First-principles data

crystal	symmetry	theory	remark	formation energy [eV per atom]
rhombohedral Cd2 S5 Se2 Zn5	R3m	SG4	doubtful: it includes the strain energy of another functional's geometry	-0.6
Sc3Pd2Sn4	P-6	rMS-RPBEl	-	-0.7